Zn$_2$Al$_5$ in C2/m, Ni-for-Zn substitution (Ni$_\text{Zn}$), 1 of 10 replaced; LDA (remark: doubtful: it includes the strain energy of another functional's geometry); ΔE$_{sub}$: -0.87 eV